PET-MAD-S 1.6 (machine-learned potential) predicts that hexagonal Rb2Te (rubidium telluride) [P6_3/mmc] (at 3 GPa) (remark: without LO-TO splitting) has a highest zone-center phonon of 132 cm-1.
PBEsol predicts that orthorhombic FeAlF5 (iron aluminum fluoride) [Immm] (+0.75% uniaxial strain along [010]) has a magnetic moment of 0.57 μB/atom.
PBE gives trigonal Al3AsSb2 [P3m1] (+3% biaxial strain in the (11-20) plane) a volume of 29.2 Å³/atom.
rVV10 predicts that trigonal ScGe2SbS5 [P3m1] has a computed band gap of 0.83 eV.
HSE06@PBE gives 4H-ZnS a computed band gap of 3.60 eV. Experimentally, ZnS (P63mc) has a band gap of 3.85 eV (4H).
PBE+D3 gives monoclinic Si6C5Ge [Cm] a computed band gap of 0.00 eV.
HSE06@PBE predicts that rhombohedral CaSnO3 (calcium tin oxide) [R-3] (+1% uniaxial strain along [0001], other dimensions held) has a computed smallest direct gap of 4.943 eV.
PBE+D3(BJ) predicts that trigonal AlB3N2P2 [P3m1] (-2.4% biaxial strain in the (0001) plane) has a density of states within about 0.2 eV of the Fermi level of 0.168 states/eV per atom and a mean in-plane stress, positive in tension of -16.09 GPa.
MACE-MPA-0 (machine-learned potential) gives Ba2SnZrO6 [P4/mmm] a volume of 15.0 Å³/atom.
Stillinger-Weber (force field) gives rhombohedral Hg5S4Se [R3m] a bulk modulus of 65 GPa.
r2SCAN gives trigonal Ba3ZrHf2O9 (barium zirconium hafnium oxide) [P-3m1] a computed smallest direct gap of 4.169 eV.
MACE-MPA-0 (machine-learned potential) predicts that tetragonal GaCuBS4 [I-4] has a volume of 17.8 Å³/atom.
WC gives MoO2 [Fm-3m] (on the lattice of RhO2) (remark: doubtful: the gap is so narrow that the bands may be crossed or inverted) a computed band gap of 0.14 eV.
revTPSS gives monoclinic LaYLu2O6 (lanthanum yttrium lutetium oxide) [Pm] (+1% uniaxial strain along [100]) a volume of 13.3 Å³/atom.
PBEsol predicts that hexagonal Ru2Zr2AsP [P-6] has a formation energy of -1.04 eV/atom.
LDA predicts that IrCuGa6 [P-6m2] (remark: doubtful: it includes the strain energy of another functional's geometry) has a formation energy of -0.09 eV/atom.
PET-OMAD-S (machine-learned potential) predicts that TaWMo2 [P2/m] (-2% biaxial strain in the (001) plane) has a volume of 15.7 Å³/atom.
PBEsol gives rhombohedral intermetallic FePt [R-3m] a density of states within about 0.2 eV of the Fermi level of 0.770 states/eV per atom, a mean Fermi velocity of 4.400 10⁵ m/s, a spin polarisation near the Fermi level of -49.51 % and a largest spin moment on one atom of 2.842 μB. In experiments on FePt (CuAuI type, P4/mmm), the ordered moment is 2.8 μB (for Fe, 300 K, ordered, moment parallel to c, neutron diffraction).
PBE+D3 gives monoclinic SnSSe [P2/m] (+2% uniaxial strain along [001]) an energy relative to the unstrained cell of 2.945 meV/atom and a uniaxial stress, positive in tension of 1.890 GPa.
MACE-MPA-0 (machine-learned potential) predicts that trigonal Al3In3N2As4 [P3m1] has a bulk modulus of 73 GPa.
AM05 gives tetragonal intermetallic CaTl2Sn [P4/mmm] a formation energy of -0.33 eV/atom.
PBEsol gives tetragonal HfZrSe4 (hafnium zirconium selenide) [I-4m2] a lattice constant a of 5.269 Å, a lattice constant c of 10.92 Å, a density of 6.417 g/cm³, a mean distance to the nearest neighbour of 2.631 Å, a shortest distance from Hf to its first shell of neighbours of 2.626 Å and a longest distance from Hf to its first shell of neighbours of 2.636 Å.
MACE-MPA-0+D3(BJ) (machine-learned potential) predicts that orthorhombic SnGeO4 [Pmn2_1] (+0.5% uniaxial strain along [100]) has a volume of 11.0 Å³/atom.
PBE predicts that cubic MgZrF6 (magnesium zirconium fluoride) [Fm-3m] has a lattice constant a of 8.056 Å, a density of 2.916 g/cm³, a mean distance to the nearest neighbour of 2.005 Å, a shortest distance from Mg to its first shell of neighbours of 2.002 Å and a longest distance from Mg to its first shell of neighbours of 2.002 Å.
PBEsol gives Sn5Si3 [P-43m] a formation energy of 0.13 eV/atom.
r2SCAN gives trigonal GeTiO4 [P321] a volume of 19.4 Å³/atom.
LDA predicts that ScTaO4 [Pnc2] has a hole mass (harmonic mean over directions) of 2.442 m_e.
PBEsol predicts that rhombohedral SnMg2GeO6 [R3] has a bulk modulus of 160 GPa.
PBEsol predicts that monoclinic Li3Co2TaO6 (lithium cobalt tantalum oxide) [C2/m] has a mean distance from the Ta site to its 6 nearest neighbours of 2.006 Å.
PBE gives orthorhombic intermetallic FeMnCuNi [Pmmm] (remark: not the ground state) a magnetic moment of 1.57 μB/atom.
PBE+U gives orthorhombic Fe2SnBi3O8 (iron tin bismuth oxide) [Ama2] a lattice constant a of 6.278 Å, a lattice constant b of 12.18 Å and a lattice constant c of 12.25 Å.
PBE+rVV10L gives ZrPtS4 [P2/m] (-4.5% biaxial strain in the (100) plane, other dimensions held) a computed smallest direct gap of 0.484 eV.